| Formula | Space group | Method | Remark | ΔH_f [eV per atom] |
|---|---|---|---|---|
| La6 O2 Sn3 | #139 | DFT (r2SCAN) | - | -1.7 |
| B4 Ir4 La1 | #86 | DFT (r2SCAN) | - | -0.6 |
| Al1 Ni2 Ti2 | #127 | hybrid DFT (HSE06) | doubtful: it includes the strain energy of another functional's geometry | -0.5 |
| Au3 Ba1 Si1 | #107 | TM | doubtful: it includes the strain energy of another functional's geometry | -0.5 |